[r2SCAN meta-GGA] GeSe, atomically thin sheet, isotropic in-plane strain of +1.5%: EA = 3.5 eV
[HSE06@PBE] ordered GaTe0.5Se0.25S0.25, atomically thin sheet, isotropic in-plane strain of -1.2% (remark: doubtful): EA = 3.4 eV
[PBE+D3(BJ)] Sb2Te3, atomically thin sheet: EA = 4.1 eV
[PW91] CuAlI4, atomically thin sheet, isotropic in-plane strain of -0.5%: EA = 4.3 eV
[PBE0@PBE] ordered Al0.5In0.25Ga0.25Te0.25Se0.75, atomically thin sheet, isotropic in-plane strain of +1% (remark: doubtful): EA = 3.3 eV
[HSE06@PBE] In6TeSSe4, atomically thin sheet, uniaxially strained in-plane by +3.2%, normal to a shortest lattice vector (remark: doubtful): EA = 4.3 eV
[r2SCAN meta-GGA] MoSSe, sheet (remark: doubtful): EA = 4.4 eV
[DFT (PBEsol)] Al2SeS, sheet: EA = 3.9 eV